orthorhombic Mn2PdN in Pmmn, #59 by r²SCAN -> NN Mn–N separation 2.02 angstrom, NN Mn–Pd separation 2.67 angstrom
Ca2Pd(PO4)2 in C2/m by r²SCAN -> electron DOS effective mass 9.7 m0, conduction-band effective DOS at 300 K 7.6e+20 per cm³, ΔE to next CB 3.92 eV, effective mass of a hole (m*h) 5.2 m0, valence-band density-of-states effective mass 16 m0, effective valence band density of states (300 K) 1.7e+21 per cm³
cubic MgHfNiCu in F-43m, #216 by r²SCAN -> plasma energy ħω_p 5.29 eV, rms band velocity at the Fermi level 5.11 ×10⁵ m/s, ρ0 × λ 9.36 ×10⁻¹⁶ Ω m²
CuP4S3I in Cmce by r2SCAN+rVV10 -> NN P–S separation 2.09 angstrom, NN Cu–P separation 2.24 angstrom, NN Cu–I separation 2.61 angstrom
Fr2TlBiCl6 in P21/c by r2SCAN+rVV10 -> energy above the convex hull 12 meV/atom, D_calc 4.94 g/cm3, formation energy per atom including spin-orbit coupling -1.643 eV per atom
orthorhombic Ca2Au3Zn in Pmm2, #25 by r²SCAN -> average atomic basin volume of calcium from Bader analysis 13.9 Å3, average atomic basin volume of gold from Bader analysis 28.9 Å3, average atomic basin volume of zinc from Bader analysis 19.6 Å3
monoclinic BaMnFeF7 in Cc, #9 by r2SCAN+U shifted to the HSE06 gap -> RI at 589 nm (8° from the c axis) 1.58, refractive index along the b axis at 589 nm 1.61, index of refraction at 589 nm approximately perpendicular to the bc-plane 1.63
tetragonal CrNi2Ir in P4/mmm, #123 by r²SCAN -> ρ × λ (worst axis) 7.79 ×10⁻¹⁶ Ω m², transport spin polarization 53 %
tetragonal WNi9Ga2 in P4/mmm, #123 by r²SCAN -> absorptive part of the interband relative permittivity at 3 eV 18, absorptive part of the interband relative permittivity at 5 eV 7.4
tetragonal EuRh2Ge2 in I4/mmm, #139 by r²SCAN -> absorptive part of the interband relative permittivity at 0.5 eV 40, absorptive part of the interband relative permittivity at 0.75 eV 44, absorptive part of the interband relative permittivity at 1 eV 28, absorptive part of the interband relative permittivity at 1.25 eV 21, absorptive part of the interband relative permittivity at 1.5 eV 19, absorptive part of the interband relative permittivity at 2 eV 15
WFeAl in I4mm by r²SCAN -> NN Fe–Al separation 2.51 angstrom, NN W–Fe separation 2.56 angstrom
monoclinic Al2SeS2 in C2/m, #12 by r2SCAN+rVV10 -> bulk modulus K 34 GPa
trigonal TlAm2I6 in P-31m, #162 by r2SCAN+rVV10 -> cell volume per atom 45.5 Å^3/atom
monoclinic Sr2ZnBr6 in P21/c, #14 by r2SCAN+rVV10 shifted to the HSE06 gap -> long-wavelength index of refraction 1.91, electronic contribution to the dielectric constant 3.64, n at 589 nm 1.95, static electronic birefringence 0.015, 589 nm birefringence 0.016, Abbe's number 32
cubic Co2VAl in Fm-3m, #225 by r2SCAN + spin-orbit coupling -> total spin magnetisation (μ₀M_spin) 0.50 T [experiment: saturation moment per atom 0.412 μB (L2_1/B2, partial B2 disorder)]
trigonal CoPd3Al6 in P3m1, #156 by r²SCAN -> average atomic basin volume of cobalt from Bader analysis 23.6 Å3, average atomic basin volume of palladium from Bader analysis 27.3 Å3, average atomic basin volume of aluminum from Bader analysis 7.8 Å3
K3Ac(BO3)2 in P-3m1 by r²SCAN -> NN B–O separation 1.38 angstrom, NN Ac–O separation 2.50 angstrom, NN K–O separation 2.69 angstrom
orthorhombic CaY3S4 in Pmmm, #47 by r²SCAN -> Y 4d orbital occupancy per atom 2.2, S 3p orbital occupancy per atom 4.8, EF-referenced center of mass of the occupied S 3p partial DOS -5.37 eV
V14WAl in Cmmm by r²SCAN -> elastic constant C11 239 GPa, elastic constant C12 104 GPa, elastic constant C13 106 GPa, elastic constant C22 256 GPa, elastic constant C23 115 GPa, elastic constant C33 218 GPa
NiPd6In5 in Immm by r²SCAN -> cell volume per atom 16.7 Å^3/atom
cubic LaRh3C in Pm-3m, #221 by r²SCAN -> average La Bader charge 1.47 e, average Rh Bader charge -0.22 e, average C Bader charge -0.82 e
tetragonal Fe6Co2N in I4/mmm, #139 by r²SCAN -> unscreened Drude plasma energy 3.20 eV, unscreened plasma energy (minimum over polarisation directions) 3.06 eV, energy of the lowest plasmon mode 16.00 eV, opaque-surface solar absorptance α_sol 42 %, visible light transmittance of a 10 nm film 22 %, spectral width of the indefinite-permittivity range 0.00 eV
monoclinic Ag2Zn2Ga in C2/c, #15 by r²SCAN -> average Ag Bader charge -0.24 e, average Zn Bader charge 0.20 e, average Ga Bader charge 0.08 e
monoclinic Sc5SiSe5 in C2/m, #12 by r²SCAN -> absorptive part of the interband relative permittivity at 0.5 eV 2.5, absorptive part of the interband relative permittivity at 0.75 eV 3.0, absorptive part of the interband relative permittivity at 1 eV 2.9, absorptive part of the interband relative permittivity at 1.25 eV 4.4, absorptive part of the interband relative permittivity at 1.5 eV 6.9, absorptive part of the interband relative permittivity at 2 eV 6.9